We ran r2SCAN on Hf<sub>3</sub>O<sub>15</sub>Zr<sub>5</sub> [P1, triclinic] and found that its energy relative to competing phases is 56 meV/atom.

When SrGaThTaN3 [Cmcm] is calculated with r2SCAN, the mass density is 8.54 g cm⁻³, the energy relative to competing phases is -33 meV/atom, the cohesive energy of the solid is 6.11 eV/atom and the density of states at the Fermi level is 0.26 per eV per atom.

When Ag<sub>2</sub>F<sub>2</sub>Nb<sub>2</sub>O<sub>8</sub>W [Pc, monoclinic] is calculated with r2SCAN, the mass density is 6.63 g cm⁻³ and the cohesive energy of the solid is 5.65 eV/atom.

When NbRh [Pmma, orthorhombic] is calculated with r2SCAN, the net magnetic moment μ is 0.00 μB/atom.

When Ag<sub>4</sub>NiO [I4/mmm, tetragonal] (elements: metals) is calculated with r2SCAN, the formation energy E<sub>f</sub> of the most favorable swap defect between two different elements is 2.02 eV.

We ran r2SCAN on a (01-12) slab of Al<sub>2</sub>Si<sub>2</sub>Y [P-3m1, trigonal] and found that its work function φ is 4.27 eV.

We ran r2SCAN on Nb<sub>7</sub>O<sub>20</sub>V [Immm, orthorhombic] and found that its surface energy weighted by Wulff facet area fractions is 0.62 J/m², its surface area fraction of the dominant form on the equilibrium crystal shape is 77 %, its flatness of the Wulff polyhedron is 1.03, its elongation of the Wulff polyhedron is 1.71, its equilibrium crystal shape (ECS) sphericity Ψ is 0.79 and its 5 nm particle formation energy is -2.746 eV/atom.

When C<sub>27</sub>HfV<sub>26</sub> [Fm-3m, cubic] is calculated with r2SCAN, the volume is 9.0 A^3/atom.

When a (10-10) slab of hexagonal GaHoO<sub>3</sub> [P6<sub>3</sub>cm, hexagonal] is calculated with r2SCAN, the surface energy is 1.17 J/m².

We ran HSE06 on CuI<sub>2</sub>LiMg<sub>2</sub>Te<sub>2</sub> [P-42<sub>1</sub>m, tetragonal] and found that its volume is 32.5 A^3/atom.

When Sr2AlHF6 [Pnma] is calculated with r2SCAN+rVV10, the mass density is 3.67 g cm⁻³, the energy relative to competing phases is 57 meV/atom and the cohesive energy of the solid is 5.11 eV/atom.

When Cs2W2O7 [P21/c] is calculated with r2SCAN+U+rVV10, the calculated direct band gap is 3.58 eV.

When a (010) slab of B<sub>3</sub>CoW<sub>3</sub> [Cmcm, orthorhombic] (nonmagnetic calculation) is calculated with r2SCAN, the surface energy is 3.54 J/m².

We ran HSEsol on Ca<sub>6</sub>Sb<sub>14</sub>Zn<sub>15</sub> [P3, trigonal] (nonmagnetic calculation) and found that its calculated direct band gap is 0.49 eV and its mass density is 5.60 g cm⁻³.

We ran PBEsol on Mo<sub>2</sub>NZn [P6<sub>3</sub>/mmc, hexagonal] and found that its bulk modulus is 236 GPa.

We ran r2SCAN on TiTaBi [P4/nmm] and found that its shear modulus μ is 21 GPa and its modulus of elasticity is 55 GPa.

When Ba2LaAg5Se6 [C2/m] is calculated with r2SCAN+rVV10, the calculated direct band gap is 1.63 eV.

When the (107) surface of HfSe [I41md] is calculated with r2SCAN+rVV10, the surface energy is 1.83 J/m².

We ran r2SCAN on GeMnRh [Ima2, orthorhombic] and found that its formation energy per atom is -0.53 eV/atom.

When Mg2Be6Te3Se5 [P1] is calculated with derived from a search for surface states (r2SCAN+rVV10) (remark: may differ on a face or cut of like energy), the fraction of the bulk semilocal band gap retained at the surface is 97 %.

We ran r2SCAN on the (110) surface of Os2Ga5Si [C2/m] and found that its work function φ is 4.43 eV.

We ran r2SCAN on Be<sub>2</sub>Te<sub>3</sub>Zn [Cc, monoclinic] and found that its shear modulus μ is 36 GPa and its modulus of elasticity is 88 GPa.

We ran BEEF-vdW against the same mixture relaxed again on N<sub>40</sub>NbZn<sub>19</sub>Zr<sub>19</sub> [Cm, monoclinic] (compare: mixture) and found that its BEEF-vdW energy relative to the mixture of competing phases is 36 meV/atom.

When an Y<sub>Sr</sub> center in F<sub>4</sub>PbSr [P4/mmm, tetragonal] is calculated with the study of a defect (r2SCAN+rVV10, against HSE06's band edges, with one trapped carrier's self-interaction removed), the defect formation energy E<sub>f</sub> (E<sub>F</sub> at midgap, most favorable chemical potentials) is -0.20 eV.